Simulation summary

Calculations on an Al atom (bonded to O and 2 C, and to 3 O of the surface) of intact adsorbed AlMe2(OiPr) on clean α-Al₂O₃(0001) (adsorption density 0.73 nm⁻²) with PBEsol ΔSCF on r2SCAN+rVV10 geometries (remark: its lab check passed, but had no case like this; at best metastable, as a reacted form is lower) yield an Al 2p3/2 chemical shift referenced to the substrate's own Al 2p3/2 line of 1.20 eV.

With r2SCAN ΔSCF on r2SCAN+rVV10 geometries, we obtain for a surface Al atom (bonded to 6 Ru and 2 Al, and to F of the adsorbate; 0.1 Å above the adsorbate-free surface's top heavy atom) beside reacted SF6 (split into F3S (on Ru), 2 × F (on Al and Ru) and F (on Al)) on clean RuAl(110) surface (adsorption density 1.00 nm⁻²) (remark: its lab check passed, but had no case like this; other products may be lower) an Al 2p3/2 chemical shift referenced to the substrate's own Al 2p3/2 line of 0.64 eV, an initial-state Al 2p3/2 chemical shift referenced to the substrate signal of 0.75 eV and a relaxation contribution to the Al 2p3/2 chemical shift with respect to the substrate peak of -0.11 eV.